Computed values

| crystal | space group | system | theory | result | experiment |
|---|---|---|---|---|---|
| NbRbBr6 | I-4 | temperature: 600, doping: 21 | r²SCAN | m*_cond (n-type, n = 10²¹ cm⁻³, T = 600 K) 3.53 mₑ; Fermi surface complexity factor at an electron concentration of 10²¹ cm⁻³ and 600 K 1.1; n-type PF_max (best axis, 600 K, τ = 10 fs) 26.2 μW/(cm K²); m*_cond (p = 10²¹ cm⁻³, T = 600 K) 3.75 mₑ; N_v*K* (p = 10²¹ cm⁻³, T = 600 K) 1.1; p-type PF_max (best axis, 600 K, τ = 10 fs) 29.5 μW/(cm K²) | - |
| BiCa4Br5 | P2/m | - | r²SCAN+rVV10 | mass per unit volume 3.95 g cm⁻³; cohesive energy (E_coh) 3.85 eV/atom | - |
| SnS2 | R-3m | - | HSE | calculated smallest direct gap 2.19 eV | SnS2 (CdI2 type (C6), P-3m1): smallest direct gap 2.88 eV (direct transition, optical absorption) |
| MgZnGe2As4 | I-4 | - | DD-RSH-CAM with spin-orbit coupling | calculated DD-RSH-CAM E_g(min. direct) − E_g(fundamental) 0.00 eV | - |
| GaY | Cmcm | - | r²SCAN, from the optical spectrum | Drude plasma frequency 3.23 eV | - |
| AlIBr4Cl4 | P1 | - | rev-vdW-DF2 | magnetic moment per atom 0.00 μB/atom | - |
| SnNa5Te | P6_3/mmc | - | r²SCAN, from the Fermi surface | directionally averaged Drude plasma energy 2.41 eV | - |
| AgLi2Br3 | P-3m1 | - | GGA-PBEsol | PBEsol thermal expansion mode cancellation ratio −α_neg/α_pos at room temperature 1 %; adiabatic dT/dP at room temperature (DFT-PBEsol) 19.4 K/GPa | - |